With r2SCAN+SOC, we obtain for Ta3V3In2 (space group I4mm) a ΔEf of 0.01 eV atom⁻¹.
With rVV10, we obtain for C10H12N2O8Te2 (space group P-1) (remark: without LO-TO splitting) a highest optical phonon frequency at Γ of 3143 1/cm.
Calculations on Mg5Pd4Fe (space group P4/mmm) with DFT-PBEsol (remark: doubtful) yield a N(E) within ~0.2 eV of EF of 0.390 states/eV per atom.
Calculations on PbSnCdSe3 (space group P21/m) with PBE0 yield a calculated energy gap of 1.87 eV.
With rVV10, we obtain for SbB4N5 (space group I-4) a harmonic average of the effective mass of holes over crystal directions of 1.313 m_e.
With rVV10, we obtain for laitakarite (Bi4Se3) (space group R-3m) (-1% biaxial strain in the (10-10) plane) an E(ε) − E(0) of 1.005 meV per atom and an average of the two in-plane principal stresses (tension taken as positive) of -0.572 GPa.
Calculations on CdRhSi2 (space group P4/nmm) with DFT (LDA) yield a N(E) within ~0.2 eV of EF of 0.300 states/eV per atom.
Calculations on Rh5Pt (space group P-62m) with DFT-PBEsol yield a C33 of 451.0 GPa, a C44 of 77.68 GPa, a ν (Hill average) of 0.334, a longitudinal acoustic velocity (polycrystalline average) of 5.552 km s⁻¹, a vt (polycrystal) of 2.775 km s⁻¹ and a θD from the mean sound velocity of 386.3 K.